{"compound": "Hf₃WO₈", "space_group": "Immm, #71", "method": "SevenNet-l3i5 (machine-learned potential)", "frequency of the lowest Γ-point optical mode (negative values denote imaginary frequencies) [cm⁻¹]": 63.79}
{"compound": "As₂Se₃", "space_group": "Pnma, #62", "system": "keeping the As₂S₃ lattice", "method": "r2SCAN+D3(BJ)", "frequency of the lowest Γ-point optical mode (negative values denote imaginary frequencies) [cm⁻¹]": 23.82}
{"compound": "Lu₂C₃N₆", "space_group": "R-3c, #167", "system": "+1.6% uniaxial deformation along [1-100], cell otherwise fixed", "method": "PBEsol", "frequency of the lowest Γ-point optical mode (negative values denote imaginary frequencies) [cm⁻¹]": 55.26, "ε_∞ (isotropic average)": 3.908, "polarization-averaged long-wavelength refractive index": 1.977}
{"compound": "In₆Al₂Sb₅As₃", "space_group": "Cm, #8", "method": "PET-OMat-S (machine-learned potential)", "frequency of the lowest Γ-point optical mode (negative values denote imaginary frequencies) [cm⁻¹]": 30.89}
{"compound": "ZrV₃C₄", "space_group": "Pmm2, #25", "system": "keeping the TiV₃C₄ lattice", "method": "PET-OMat-S (machine-learned potential)", "frequency of the lowest Γ-point optical mode (negative values denote imaginary frequencies) [cm⁻¹]": 106.5}
{"compound": "AgZnAsSe4", "space_group": "I-4", "method": "r2SCAN+D3(BJ)-ATM", "frequency of the lowest Γ-point optical mode (negative values denote imaginary frequencies) [cm⁻¹]": 45.88}
{"compound": "WNi₈", "space_group": "I4/mmm, #139", "method": "PBEsol", "frequency of the lowest Γ-point optical mode (negative values denote imaginary frequencies) [cm⁻¹]": 151.7}
{"compound": "MoAu3", "space_group": "R-3m", "system": "on the lattice of MoPd3", "method": "r2SCAN", "frequency of the lowest Γ-point optical mode (negative values denote imaginary frequencies) [cm⁻¹]": 60.17}
{"compound": "Nb₃Co₄Zn", "space_group": "R-3m, #166", "method": "MACE-MPA-0 (machine-learned potential)", "frequency of the lowest Γ-point optical mode (negative values denote imaginary frequencies) [cm⁻¹]": 47.47}
{"compound": "hexagonal LiO", "system": "biaxially strained by +0.8% in the (10-10) plane", "method": "PBEsol", "frequency of the lowest Γ-point optical mode (negative values denote imaginary frequencies) [cm⁻¹]": 122.4, "direction-averaged lattice contribution to the thermal conductivity at room temperature [W/mK]": 5.220, "κ_ph(300 K) perpendicular to the c axis [W/mK]": 5.572, "phonon thermal conductivity along the c-axis at room temperature [W/mK]": 4.515, "lattice thermal conductivity (κ_xx + κ_yy + κ_zz)/3 at room temperature with one isotope per element [W/mK]": 5.263}
{"compound": "Ti3N4", "space_group": "Pnma", "method": "r2SCAN", "frequency of the lowest Γ-point optical mode (negative values denote imaginary frequencies) [cm⁻¹]": -63.84}
{"compound": "CdSnZn2Te4", "space_group": "I-4", "system": "+1.5% uniaxial strain along [001], other dimensions held", "method": "PET-OMat-S (machine-learned potential)", "frequency of the lowest Γ-point optical mode (negative values denote imaginary frequencies) [cm⁻¹]": 47.47}
{"compound": "RbLiBr2", "space_group": "Immm", "system": "at 6 GPa", "method": "r2SCAN", "frequency of the lowest Γ-point optical mode (negative values denote imaginary frequencies) [cm⁻¹]": 55.70, "ε_∞ (isotropic average)": 2.919, "polarization-averaged long-wavelength refractive index": 1.709}
{"compound": "ScZrNi₂", "space_group": "P4/mmm, #123", "method": "PBEsol", "frequency of the lowest Γ-point optical mode (negative values denote imaginary frequencies) [cm⁻¹]": 107.8}
{"compound": "Ti₂NbV₂Fe", "space_group": "C2/m, #12", "system": "biaxially strained by -1.5% in the (100) plane", "method": "r2SCAN", "frequency of the lowest Γ-point optical mode (negative values denote imaginary frequencies) [cm⁻¹]": 127.3}
{"compound": "LaScNi₂Al₂", "space_group": "P-3m1, #164", "method": "MACE-MPA-0 (machine-learned potential)", "frequency of the lowest Γ-point optical mode (negative values denote imaginary frequencies) [cm⁻¹]": 66.29}